{"formula": "WMoO4", "sg": "I-4m2", "case": "at 5 GPa", "xc": "PBE", "density of states within about 0.2 eV of the Fermi level [states/eV per atom]": 0.298}